When Pb3S2Se (Immm) is calculated with rVV10, the E_f is -0.65 eV/atom. When Ba3SrPd4Ag2 (C2) is calculated with vdW-DF-cx (remark: doubtful: it includes the strain energy of another functional's geometry), the E_f is -0.48 eV/atom. When Y2RuP (Amm2) is calculated with GGA-PBEsol, the E_f is -0.94 eV/atom. When CaCd2ZnTe4 (R3m) is calculated with LDA, the E_f is -0.60 eV/atom. When ordered Cd0.25Zn0.75Se0.5Te0.5 (Pm) is calculated with LDA (remark: doubtful: it includes the strain energy of another functional's geometry), the E_f is -0.47 eV/atom. When thortveitite-type indium disilicate is calculated with TM, the E_f is -2.38 eV/atom. When ordered In0.75Al0.25P0.5Sb0.5 (Pm) is calculated with BEEF-vdW, the E_f is -0.18 eV/atom. We ran PET-MAD-S 1.6 (machine-learned potential) on VTa2NbC4 (Cmmm) and found that its E_f is -0.68 eV/atom. When ordered ScP0.8As0.2 (Immm) is calculated with r²SCAN, the E_f is -1.69 eV/atom. We ran SevenNet-l3i5+D3(BJ) (machine-learned potential) on SrHfSi2O7 (Cmcm) and found that its E_f is -3.11 eV/atom. When CdGe4Te5 (I4/mmm) is calculated with r²SCAN, the E_f is -0.08 eV/atom. When TiAg2In (F-43m) is calculated with r²SCAN, the E_f is 0.02 eV/atom. When YPtSn (P63mc) is calculated with SevenNet-l3i5 (machine-learned potential), the E_f is -1.07 eV/atom. We ran HSE on ZrTaWMo (Pm) (remark: doubtful: it includes the strain energy of another functional's geometry) and found that its E_f is 0.11 eV/atom. When P2SSe2 (R-3m) is calculated with MACE-MPA-0+D3(BJ) (machine-learned potential), the E_f is 0.06 eV/atom. When Mg3Ir2RhAl3 (P-62m) is calculated with SG4, the E_f is -0.51 eV/atom.